First-principles data

With r2SCAN + spin-orbit coupling, we obtain for electrons in BiSeI (space group Pnma) (remark: The undoped crystal's own electrons and holes change the coefficient by 10 μV/K or more up to 10¹⁸ per cm³ at 900 K, and the second set's often at heavier doping and lower temperature too. Those values hang on the gap, and on giving electrons and holes the same relaxation time. r2SCAN usually makes a gap too narrow. HSE06 gives these bands a gap of 1.39 eV) a 300 K Seebeck coefficient when doped to 1e+18 carriers per cubic centimeter of -581 μV K⁻¹, a 300 K Seebeck coefficient when doped to 1e+19 carriers per cubic centimeter of -382 μV K⁻¹, a 300 K Seebeck coefficient when doped to 1e+20 carriers per cubic centimeter of -184 μV K⁻¹ and a 300 K Seebeck coefficient when doped to 1e+21 carriers per cubic centimeter of -21 μV K⁻¹.
With r2SCAN + spin-orbit coupling, we obtain for electron transport in CaZn$_{2}$As$_{2}$ (calcium zinc arsenide) (space group P$\bar{3}$m1, #164) (remark: The undoped crystal's own electrons and holes change the coefficient by 10 μV/K or more up to 10¹⁸ per cm³ at 900 K, and the second set's often at heavier doping and lower temperature too. Those values hang on the gap, and on giving electrons and holes the same relaxation time. r2SCAN usually makes a gap too narrow. HSE06 gives these bands a gap of 1.18 eV) a 300 K Seebeck coefficient when doped to 1e+18 carriers per cubic centimeter of -391 μV K⁻¹, a 300 K Seebeck coefficient when doped to 1e+19 carriers per cubic centimeter of -209 μV K⁻¹, a 300 K Seebeck coefficient when doped to 1e+20 carriers per cubic centimeter of -104 μV K⁻¹ and a 300 K Seebeck coefficient when doped to 1e+21 carriers per cubic centimeter of -34 μV K⁻¹.
Calculations on p-type conduction in ordered AgInSe$_{0.5}$S$_{1.5}$ (space group C2, #5) with r2SCAN + spin-orbit coupling (remark: The undoped crystal's own electrons and holes change the coefficient by 10 μV/K or more up to 10¹⁹ per cm³ at 900 K, and the second set's often at heavier doping and lower temperature too. Those values hang on the gap, and on giving electrons and holes the same relaxation time. r2SCAN usually makes a gap too narrow. HSE06 gives these bands a gap of 1.36 eV) yield a 300 K Seebeck coefficient when doped to 1e+18 carriers per cubic centimeter of 478 μV K⁻¹, a 300 K Seebeck coefficient when doped to 1e+19 carriers per cubic centimeter of 290 μV K⁻¹, a 300 K Seebeck coefficient when doped to 1e+20 carriers per cubic centimeter of 146 μV K⁻¹ and a 300 K Seebeck coefficient when doped to 1e+21 carriers per cubic centimeter of 67 μV K⁻¹.
With r2SCAN + spin-orbit coupling, we obtain for p-type conduction in Li$_{2}$SnF$_{6}$ (lithium tin fluoride) (space group P4$_{2}$/mnm, #136) a 300 K Seebeck coefficient when doped to 1e+18 carriers per cubic centimeter of 646 μV K⁻¹, a 300 K Seebeck coefficient when doped to 1e+19 carriers per cubic centimeter of 449 μV K⁻¹, a 300 K Seebeck coefficient when doped to 1e+20 carriers per cubic centimeter of 255 μV K⁻¹ and a 300 K Seebeck coefficient when doped to 1e+21 carriers per cubic centimeter of 94 μV K⁻¹.